Simulation summary

Formula	Case	Theory	Remark	Result
HfO2 on (001)-oriented Si	Si dangling bond (backed by two Si and one O) with added NH2 (charge 0; 0.4 Å into the amorphous HfO2 from the interface; nearest its centre are N at 0.3 Å, H at 1.0 Å and H at 1.1 Å) in a stack	PBEsol on HSE06 geometries	atoms' shifts narrowly missed their lab check; one small model of the interface	defect-induced initial-state Si 2p CLS of a single atom at 1.5 Å from the centre of the defect 0.13 eV; defect-induced initial-state O 1s CLS of a single atom at 2.7 Å from the centre of the defect 0.03 eV; defect-induced initial-state O 1s CLS of a single atom at 3.0 Å from the centre of the defect 0.07 eV; defect-induced initial-state Si 2p CLS of a single atom at 3.0 Å from the centre of the defect -0.18 eV; defect-induced initial-state Si 2p CLS of a single atom at 3.1 Å from the centre of the defect -0.08 eV; defect-induced ΔE_B(O 1s) (initial state, one atom 3.2 Å from the defect center, lower of 2 distinct values there) -0.09 eV
SiO2 on (001)-oriented Si	Si dangling bond (backed by three Si, a model of the Pb1 centre) with added S (charge -1; at the interface; nearest its centre are S at 1.0 Å, Si at 1.0 Å and Si at 2.5 Å) in a stack	PBEsol on HSE06 geometries	atoms' shifts narrowly missed their lab check; one small model of the interface	defect-induced initial-state Si 2p CLS of a single atom at 1.0 Å from the centre of the defect -0.48 eV; defect-induced initial-state Si 2p CLS of a single atom at 2.5 Å from the centre of the defect -0.61 eV; defect-induced initial-state Si 2p CLS of a single atom at 3.0 Å from the centre of the defect -0.46 eV; defect-induced initial-state Si 2p CLS of a single atom at 3.1 Å from the centre of the defect -0.47 eV; defect-induced initial-state Si 2p CLS of a single atom at 3.4 Å from the centre of the defect -0.39 eV; defect-induced initial-state O 1s CLS of a single atom at 3.4 Å from the centre of the defect -0.47 eV
nitrided SiO2 on the polar faces of 4H-SiC	O vacancy (charge +1; spin moment 1 μB; 5.4 Å into the amorphous SiO2 from the interface at the C face (000-1) of 4H-SiC; nearest its centre are Si at 2.4 Å, O at 2.4 Å and O at 2.4 Å) in a stack	PBEsol on HSE06 geometries	atoms' shifts narrowly missed their lab check; one small model of the interface; the carrier is trapped on other atoms nearby	defect-induced initial-state Si 2p CLS of a single atom at 2.4 Å from the centre of the defect 0.14 eV; defect-induced ΔE_B(O 1s) (initial state, one atom 2.4 Å from the defect center, lower of 2 distinct values there) 0.09 eV; defect-induced O 1s core-level binding energy shift (initial-state approximation, single atom at 2.4 Å from the defect centre, higher-valued of 2 groups there) 0.60 eV; defect-induced initial-state Si 2p CLS of a single atom at 2.5 Å from the centre of the defect 1.38 eV; defect-induced ΔE_B(O 1s) (initial state, one atom 2.5 Å from the defect center, lower of 2 distinct values there) 1.24 eV; defect-induced O 1s core-level binding energy shift (initial-state approximation, single atom at 2.5 Å from the defect centre, higher-valued of 2 groups there) 1.36 eV